Simulation summary

When a free-standing 2D crystal of BiSbTe3 is calculated with r2SCAN+D4 (remark: doubtful), the IP is 5.26 eV.
When a free-standing 2D crystal of Bi2S3 (bismuth(III) sulfide) (constrained to the Bi2Se3 lattice) is calculated with HSE06@PBE, the IP is 6.97 eV.
We ran r²SCAN on a free-standing 2D crystal of Bi3AsSe6 (uniaxial ε = +1.2% along the shortest lattice translation) (remark: doubtful) and found that its IP is 6.10 eV.
We ran GGA-PBEsol on a sheet of GeSe (+1.6% biaxial strain in its plane) and found that its IP is 4.56 eV.
When a sheet of ZrSn2S6 is calculated with GGA-PBE, the IP is 6.65 eV.
We ran GGA-PBE on a free-standing 2D crystal of ordered WSe1.5Te0.5 (biaxial strain ε∥ = +1.6%) (remark: doubtful) and found that its IP is 4.84 eV.
When a free-standing 2D crystal of SnSSe is calculated with r2SCAN+rVV10 (remark: doubtful), the IP is 6.51 eV.
We ran HSE06@PBE on a free-standing 2D crystal of Bi3SbS3Te3 (biaxial strain ε∥ = +1%) (remark: doubtful) and found that its IP is 6.06 eV.
When a free-standing 2D crystal of ordered Ge0.5Sn0.5Se2 is calculated with r²SCAN, the IP is 5.95 eV.
When a free-standing 2D crystal of ordered SnS1.5Se0.5 (biaxial strain ε∥ = +1%) is calculated with rSCAN (remark: doubtful), the IP is 6.68 eV.
When a free-standing 2D crystal of GeSSe (biaxial strain ε∥ = +1%) is calculated with HSE (remark: doubtful), the IP is 6.67 eV.
When a free-standing 2D crystal of SnSb2Te4 is calculated with HSE (remark: doubtful: the step to a band edge, which was taken from another method's bands, may not hold here), the IP is 4.90 eV.
We ran rSCAN on a sheet of CdCaCl4 and found that its IP is 8.52 eV.
When a free-standing 2D crystal of HfSe2 (hafnium diselenide) is calculated with HSE, the IP is 5.96 eV.
When a sheet of In2GaSb3Se9 is calculated with GGA-PBE (remark: doubtful), the IP is 5.17 eV.
We ran r²SCAN on a sheet of TiPtSe2Te2 (+4% uniaxial strain along a shortest lattice vector) (remark: doubtful) and found that its IP is 4.67 eV.